rev-vdW-DF2 gives NaPO3 (R3m) (remark: doubtful) a directional harmonic mean hole mass ⟨1/mh*⟩⁻¹ of 2.239 m0.